Computed values

Crystal; Space group; System; Method; Remark; Result
LiTaWO₆; #12; -; r2SCAN meta-GGA; -; "density 7.47 g/cm^3; formation energy with respect to competing phases 34 meV per atom; cohesive energy E_c 6.48 eV/atom"
BaVMnH₆; #46; -; r2SCAN meta-GGA; -; magnetic moment per atom 0.00 Bohr magnetons per atom
BaBr₆; #15; -; r2SCAN meta-GGA; -; magnetic moment per atom 0.00 Bohr magnetons per atom
MgTeO₃; #148; -; HSE06 hybrid DFT; -; calculated VBM–CBM gap 4.59 eV
Ru₃Ir; #194; -; r2SCAN meta-GGA; -; "density 15.06 g/cm^3; cohesive energy E_c 6.56 eV/atom; density of states at the Fermi energy 0.74 per eV per atom"
CsMgNpS₃; #63; -; r2SCAN meta-GGA; -; volume per atom 30.2 Å3/atom
AgReO4; I41/a; -; HSE06 hybrid DFT; -; calculated VBM–CBM gap 3.59 eV
Y₃Pd₂Si; #62; -; r2SCAN meta-GGA; -; volume per atom 22.5 Å3/atom
KMnOF₃; #47; -; r2SCAN+U; -; "maximum magnetic moment on an individual atom 2.25 Bohr magnetons; magnetization 0.00 T; energy gain of the FM state over the most stable alternative spin configuration -89 meV per magnetic atom"
K₂SiN₂; #72; -; r2SCAN meta-GGA; -; formation energy from the elements -0.71 eV/atom
YPtAs; #194; treated as non-magnetic; r2SCAN meta-GGA; -; "shear modulus G 49 GPa; elastic modulus 130 GPa"
Lu₂HfO₄S; #166; -; GGA-PBE; -; magnetic moment per atom 0.00 Bohr magnetons per atom
Ca₅Mn₄O₁₀; #2; -; r2SCAN+U; the magnetic order is undecided; "maximum magnetic moment on an individual atom 4.10 Bohr magnetons; magnetization 0.09 T; energy gain of the FM state over the most stable alternative spin configuration -2.4 meV per magnetic atom"
BaWON₂; #144; -; r2SCAN meta-GGA; -; magnetic moment per atom 0.00 Bohr magnetons per atom
Ni2MnS3; P63/mcm; -; r2SCAN meta-GGA; -; "max. AM spin splitting 0.71 eV; mean altermagnetic band splitting 0.171 eV; energy by which the lowest altermagnetic ordering is favored over its best non-AM competitor 115.3 meV per magnetic atom"
LiAg₂TaO₄; #15; -; GGA-PBE; -; "density 7.28 g/cm^3; formation energy with respect to competing phases 8 meV per atom; cohesive energy E_c 5.13 eV/atom"
Cs2KGdCl6; P21/c; -; GGA-PBE; -; magnetic moment per atom 0.70 Bohr magnetons per atom
Ba₃FeN₃; #176; -; r2SCAN meta-GGA; -; formation energy from the elements -0.74 eV/atom
CuFeF5; P-1; -; r2SCAN+U; -; "maximum magnetic moment on an individual atom 4.05 Bohr magnetons; magnetization 0.00 T; energy gain of the FM state over the most stable alternative spin configuration -28 meV per magnetic atom"
Cs₂AuScBr₆; #139; -; HSE06 hybrid DFT; -; calculated minimum direct band gap 3.43 eV
Sr3WN3; P63/m; -; GGA-PBEsol; -; formation energy from the elements -0.87 eV/atom
Lu₃S₄; #221; -; GGA-PBE; -; "density 7.05 g/cm^3; formation energy with respect to competing phases 67 meV per atom; cohesive energy E_c 5.44 eV/atom; density of states at the Fermi energy 0.19 per eV per atom"
NaTh₇; #225; -; r2SCAN+rVV10; -; formation energy from the elements 0.19 eV/atom
NiCrOF₅; #1; -; r2SCAN+U; -; formation energy from the elements -2.28 eV/atom
CsLiCd3Te4; Cm; -; r2SCAN meta-GGA; -; magnetic moment per atom 0.00 Bohr magnetons per atom
Eu3Be2Si4; P-62m; -; r2SCAN meta-GGA; -; bulk modulus K 69 GPa
MnPdAu; #129; -; r2SCAN meta-GGA; -; "maximum magnetic moment on an individual atom 4.12 Bohr magnetons; magnetization 0.00 T; magnitude of the spin polarization at the Fermi level 0.0 %; energy gain of the FM state over the most stable alternative spin configuration -45.6 meV per magnetic atom"
Eu₅Nb₄O₁₆(AsO₄); #88; -; r2SCAN meta-GGA; -; formation energy from the elements -2.98 eV/atom
YScSe₃; #70; -; r2SCAN+rVV10; -; magnetic moment per atom 0.00 Bohr magnetons per atom
CsCuMnF6; P-1; -; r2SCAN+U; -; volume per atom 15.6 Å3/atom
Sr₂CaMgSi₂; #11; -; r2SCAN meta-GGA; -; formation energy from the elements -0.49 eV/atom
SrTeO₂F₄; #11; -; r2SCAN meta-GGA; -; formation energy from the elements -2.46 eV/atom